Simulation summary

* La6Ag2O in P21/c, No. 14: r²SCAN V/N 30 Å³/atom
* Pt2AgB2 in I4/mmm, No. 139: r²SCAN V/N 13 Å³/atom
* LiLa2ThS5 in Cmc21: r²SCAN V/N 23 Å³/atom
* Sc3CoRh2 in P-3m1, No. 164: r²SCAN V/N 16 Å³/atom